| crystal | space group | theory | atomic volume [Å3/atom] |
|---|---|---|---|
| AuPdYb2Sb2 | P-4m2 | r2SCAN | 24.5 |